DFT results

Task: estimate the PBEsol+DMFT result for the (110) surface plane of cubic MnRuNiAl [F-43m] (thickness t = 8.2 Å).
Answer: maximum long-time d-shell magnetic moment in the paramagnetic phase 3.793 Bohr magnetons and largest instantaneous d-shell moment m_inst 3.916 Bohr magnetons

Task: estimate the PBEsol+DMFT result for a neutral Zn vacancy (6-fold site) in NiZn2O4 [Imma] (28-atom cell).
Answer: maximum long-time d-shell magnetic moment in the paramagnetic phase 0.052 Bohr magnetons and largest instantaneous d-shell moment m_inst 1.205 Bohr magnetons

Task: estimate the PBEsol+DMFT result for a neutral vacant Mg site in hexagonal Mg2NiAl3 [P63/mmc] (36-atom host supercell).
Answer: maximum long-time d-shell magnetic moment in the paramagnetic phase 0.024 Bohr magnetons and largest instantaneous d-shell moment m_inst 0.938 Bohr magnetons

Q: What does PBEsol+DMFT give for monoclinic Hf2WTiO8 [Pm]?
A: The maximum long-time d-shell magnetic moment in the paramagnetic phase is 0.066 Bohr magnetons and the largest instantaneous d-shell moment m_inst is 1.124 Bohr magnetons.